DFT results

crystal & symmetry & system & method & remark & nitrogen-14 hyperfine interaction tensor eigenvalue closest to zero [MHz] & intermediate-magnitude principal value of the ¹⁴N hyperfine tensor [MHz] & largest-magnitude principal value of the ¹⁴N hyperfine tensor [MHz] & core-polarization contribution to the ¹⁴N isotropic hyperfine coupling constant [MHz] \\
\hline
wurtzite gallium(III) nitride & - & Cd-Si pair ($\mathrm{Cd_{Ga}}$–$\mathrm{Si_{Ga}}$), charge +1, spin 1/2, about C1 symmetry, nucleus: N with 3 Ga at 1.90 to 1.93 Å and 1 Cd at 2.13 Å, 3.53 Å from the atom with the most spin & hybrid DFT (HSE06) & - & -1.30 & -1.32 & 10.5 & -3.95 \\
BN & F-43m & Si on B's site next to a vacancy of N, charge -1, spin 1/2, about C1 symmetry, nucleus: N with 4 B at 1.55 to 1.58 Å, 1.55 Å from the atom with the most spin & hybrid DFT (HSE06) & - & 8.61 & 8.64 & 15.4 & -1.53 \\
β-silicon nitride & P6$_3$/m & Re substitutional on Si ($\mathrm{Re_{Si}}$), charge 0, spin 1/2, about Cs symmetry, nucleus: N with 2 Si at 1.72 Å and 1 Re at 2.04 Å, 2.04 Å from the atom with the most spin & hybrid DFT (HSE06) & - & -4.77 & -6.92 & -8.09 & -0.18 \\
monoclinic hafnia & P2$_1$/c & Ti-N pair ($\mathrm{Ti_{Hf}}$–$\mathrm{N_{i}}$), charge 0, spin 1/2, about C1 symmetry, nucleus: N with 1 O at 1.32 Å, 1 Ti at 2.04 Å and 2 Hf at 2.24 to 2.45 Å, part of the defect and with the most spin & hybrid DFT (HSE06) & this charge is never the stable one & -8.92 & -13.8 & 75.5 & -29.9 \\